Simulation summary

| compound | space group | case | theory | remark | result |
|---|---|---|---|---|---|
| cubic RhPtNiGa | F-43m | biaxially strained by +0.75% in the (110) plane | PET-OMat-S (machine-learned potential) | - | strain energy 1.413 meV/atom; average in-plane stress (σxx + σyy)/2 (tensile > 0) 2.194 GPa |
| tetragonal SrCu4Sn2 | I4/mcm | (001) biaxial strain, ε∥ = +2.4%, ε⊥ = 0 | DFT (PBEsol) | doubtful | strain energy 10.99 meV/atom |
| monoclinic sodium pyrosilicate | P2/c | biaxially strained by +2% in the (001) plane | DFT (PBEsol) | - | strain energy 1.652 meV/atom; average in-plane stress (σxx + σyy)/2 (tensile > 0) 1.007 GPa |
| orthorhombic Pt5Cu2Al7 | Cmmm | biaxially strained by -1.6% in the (001) plane | DFT (PBEsol) | doubtful | strain energy 4.417 meV/atom |
| triclinic PdInF6 | P-1 | [100] axis strained uniaxially by +1.2% | SevenNet-0 (machine-learned potential) | - | strain energy 0.097 meV/atom; σ (uniaxial, tension positive) 0.161 GPa |
| PdPtCu2O4 | P2/m | -3% uniaxial strain along [001] | BEEF-vdW | doubtful | strain energy 8.132 meV/atom |
| Al3GaO4 | C2 | -2% biaxial strain in the (001) plane | PET-OMat-S (machine-learned potential) | - | strain energy 10.25 meV/atom; average in-plane stress (σxx + σyy)/2 (tensile > 0) -6.330 GPa |
| Ge4SeTe3 | Pm | -1.6% uniaxial strain along [100] | DFT (LDA) | - | strain energy 1.363 meV/atom; σ (uniaxial, tension positive) -0.996 GPa |